Simulation summary

Calculations on RuAl (CsCl-type) Σ7(321)[-111] STGB with Si substituted for Al (3.0 solutes per nm² of boundary) with r²SCAN + Landauer transport (remark: this method missed its lab check on pure metals' clean boundaries; may not be converged) yield a ΔRA relative to the clean boundary of -0.060 fΩ m², an ASR (area-specific resistance) of 1.05 fΩ m², a mean electron reflectivity of 59.1 % and an area-normalised Landauer conductance, G/A of 0.5601 ×10¹⁵ S/m².

Calculations on interstitial C solute at an asymmetric Σ23 40.5° grain boundary in bcc Mo with (5 -14 3)/(-5 -13 6) boundary planes (number 61 of 82 candidate sites, most stable first, ranked by a machine-learned force field, solute areal density 0.66 nm⁻²) with PBEsol + Landauer transport (remark: the same calculation in r2SCAN missed its lab check on pure metals' clean boundaries) yield a ΔRA relative to the clean boundary of 0.041 fΩ m², an ASR (area-specific resistance) of 0.932 fΩ m², a R̄ (incident from (5 -14 3) grain) of 54.2 %, a R̄ (incident from (-5 -13 6) grain) of 53.7 % and an area-normalised Landauer conductance, G/A of 0.5785 ×10¹⁵ S/m².

Calculations on substitutional S (Si site) at the (011) twin boundary of NiSi in the MnP structure (3.01 solutes per nm² of boundary) with PBEsol + Landauer transport (remark: the same calculation in r2SCAN missed its lab check on pure metals' clean boundaries; may not be converged) yield a ΔRA relative to the clean boundary of 0.18 fΩ m², an ASR (area-specific resistance) of 1.96 fΩ m², a mean electron reflectivity of 52.7 % and an area-normalised Landauer conductance, G/A of 0.2694 ×10¹⁵ S/m².

With LAK + Landauer transport, we obtain for B at the Σ9 (114)[1-10] symmetric tilt grain boundary in bcc W (interstitial, 4.69 solute atoms per nm²) (remark: the same calculation in r2SCAN missed its lab check on pure metals' clean boundaries; the functionals differ widely on the added resistance; may not be converged) a ΔRA relative to the clean boundary of 0.21 fΩ m², an ASR (area-specific resistance) of 1.75 fΩ m², a mean electron reflectivity of 57.3 % and an area-normalised Landauer conductance, G/A of 0.3266 ×10¹⁵ S/m².

Calculations on interstitial N at the Σ7 (321)[-111] symmetric tilt grain boundary in CsCl-type NiAl (1.09 solutes per nm² of boundary) with r²SCAN + Landauer transport (remark: this method missed its lab check on pure metals' clean boundaries; may not be converged) yield a ΔRA relative to the clean boundary of 0.143 fΩ m², an ASR (area-specific resistance) of 0.882 fΩ m², a mean electron reflectivity of 47.9 % and an area-normalised Landauer conductance, G/A of 0.5432 ×10¹⁵ S/m².

With r²SCAN + Landauer transport, we obtain for the fcc Al Σ3(111)[1-10] symmetric tilt GB (coherent twin) with O solute (solute in interstitial positions, 2.89 per nm² of boundary area) (remark: this method missed its lab check on pure metals' clean boundaries; the solute hardly binds there; the solute's site lies off the boundary plane; may not be converged) a ΔRA relative to the clean boundary of 0.147 fΩ m², an ASR (area-specific resistance) of 0.282 fΩ m², a mean electron reflectivity of 28.3 % and an area-normalised Landauer conductance, G/A of 1.002 ×10¹⁵ S/m².

Calculations on C at the Σ5 (210)[001] symmetric tilt grain boundary of Cu (fcc) (solute in interstitial positions, 7.0 per nm² of boundary area) with LAK + Landauer transport (remark: the same calculation in r2SCAN missed its lab check on pure metals' clean boundaries) yield a ΔRA relative to the clean boundary of 0.518 fΩ m², an ASR (area-specific resistance) of 0.664 fΩ m², a mean electron reflectivity of 43.4 % and an area-normalised Landauer conductance, G/A of 0.6532 ×10¹⁵ S/m².

Calculations on S at the Σ5 (210)[001] symmetric tilt grain boundary of Rh (fcc) (solute in interstitial positions, 6.19 per nm² of boundary area) with LAK + Landauer transport (remark: the same calculation in r2SCAN missed its lab check on pure metals' clean boundaries; the solute changed the boundary's structure; may not be converged) yield a ΔRA relative to the clean boundary of 0.559 fΩ m², an ASR (area-specific resistance) of 0.861 fΩ m², a mean electron reflectivity of 67.2 % and an area-normalised Landauer conductance, G/A of 0.7801 ×10¹⁵ S/m².

Calculations on interstitial H at the (113) twin boundary in C54 TiSi2 (1.4 solute atoms per nm², with a the shortest axis and c the longest) with PBEsol + Landauer transport (remark: the same calculation in r2SCAN missed its lab check on pure metals' clean boundaries; may not be converged) yield a ΔRA relative to the clean boundary of 0.060 fΩ m², an ASR (area-specific resistance) of 1.72 fΩ m², a mean electron reflectivity of 50.8 % and an area-normalised Landauer conductance, G/A of 0.2953 ×10¹⁵ S/m².

Calculations on the N dopant at a twin boundary on the (21-31) plane of hcp ruthenium (solute in interstitial positions, 3.21 per nm² of boundary area) with r²SCAN + Landauer transport (remark: this method missed its lab check on pure metals' clean boundaries; may not be converged) yield a ΔRA relative to the clean boundary of 0.171 fΩ m², an ASR (area-specific resistance) of 0.938 fΩ m², a mean electron reflectivity of 58.7 % and an area-normalised Landauer conductance, G/A of 0.6256 ×10¹⁵ S/m².

With PBEsol + Landauer transport, we obtain for H at the Σ5 (210)[001] symmetric tilt grain boundary of Ir (fcc) (solute in interstitial positions, 1.21 per nm² of boundary area) (remark: the same calculation in r2SCAN missed its lab check on pure metals' clean boundaries) a ΔRA relative to the clean boundary of -0.008 fΩ m², an ASR (area-specific resistance) of 0.442 fΩ m², a mean electron reflectivity of 47.8 % and an area-normalised Landauer conductance, G/A of 1.080 ×10¹⁵ S/m².

With PBEsol + Landauer transport, we obtain for Mo substituting for Al at the (101)[010] symmetric tilt grain boundary in θ-CuAl2 (1.08 solutes per nm² of boundary) (remark: the same calculation in r2SCAN missed its lab check on pure metals' clean boundaries; a lower structure of the clean boundary exists; may not be converged) a ΔRA relative to the clean boundary of 0.173 fΩ m², an ASR (area-specific resistance) of 0.810 fΩ m², a mean electron reflectivity of 45.1 % and an area-normalised Landauer conductance, G/A of 0.5562 ×10¹⁵ S/m².

Calculations on the Σ11 (113) symmetric tilt grain boundary about the [1-10] axis in fluorite CoSi2, with Ti substituting for Co (1.07 solutes per nm² of boundary) with r²SCAN + Landauer transport (remark: this method missed its lab check on pure metals' clean boundaries; may not be converged) yield a ΔRA relative to the clean boundary of -0.18 fΩ m², an ASR (area-specific resistance) of 1.80 fΩ m², a mean electron reflectivity of 59.1 % and an area-normalised Landauer conductance, G/A of 0.3277 ×10¹⁵ S/m².

Calculations on O at an interstitial site of the Σ5(210)[001] STGB in Al3Sc (L12 structure) (2.68 solutes per nm² of boundary) with r²SCAN + Landauer transport (remark: this method missed its lab check on pure metals' clean boundaries; may not be converged) yield a ΔRA relative to the clean boundary of 0.59 fΩ m², an ASR (area-specific resistance) of 2.13 fΩ m², a mean electron reflectivity of 55.1 % and an area-normalised Landauer conductance, G/A of 0.2587 ×10¹⁵ S/m².